* dried non-crystalline SiO2 with strained, surface-exposed Si and free OH at an areal density of 1.4 nm⁻², Si atom (bonded to 4 O) of intact adsorbed Si(OEt)4, 0.69 nm⁻² coverage: PBEsol ΔSCF on r²SCAN+rVV10 geometries (remark: its lab check passed, but had no case like this; one small patch, and a learned potential made the glass; the surface is metastable, as it has a lower form; at best metastable, as a reacted form is lower) Si 2p3/2 BE (vs. E_vac of the adsorbate-free surface, one-point calibration to experiment) 108.79 eV, Si 2p3/2 chemical shift referenced to the substrate's own Si 2p3/2 line 0.22 eV
* clean C54-TiSi2(001) slab, surface Si atom (bonded to 2 Si and 4 Ti, and to B of the adsorbate; level with the adsorbate-free surface's top heavy atom) beside intact adsorbed BH3, 0.64 nm⁻² coverage: RPBE ΔSCF on r²SCAN+rVV10 geometries (remark: its lab check passed, but had no case like this; the thin slab distorts; the surface is metastable, as it has a lower form; a bond of the surface opens) Si 2p3/2 core-level binding energy relative to E_F (calibrated against one experimental peak) 99.10 eV, Si 2p3/2 chemical shift referenced to the substrate's own Si 2p3/2 line 0.02 eV
* adsorbate-free β-Si3N4(0001), surface Si atom (bonded to 3 N, and to C of the adsorbate; 0.2 Å below the adsorbate-free surface's top heavy atom) beside intact adsorbed Ru(EtCp)2, 0.67 nm⁻² coverage: HSE06 ΔSCF on r²SCAN+rVV10 geometries (remark: its lab check passed, but had no case like this; the surface is metastable, as it has a lower form; partly dissociated, with a bond stretched by over 18%) Si 2p3/2 BE (vs. E_vac of the adsorbate-free surface, one-point calibration to experiment) 106.09 eV, Si 2p3/2 chemical shift referenced to the substrate's own Si 2p3/2 line -0.73 eV
* bare α-Al2O3(0001), Si atom (bonded to 3 O of the surface) of reacted SiCl2 (split into Si (on O) and 2 × Cl (on Al)), coverage 0.73 per nm²: r²SCAN ΔSCF on r²SCAN+rVV10 geometries (remark: its lab check passed, but had no case like this; other products may be lower) Si 2p3/2 BE (vs. E_vac of the adsorbate-free surface, one-point calibration to experiment) 106.33 eV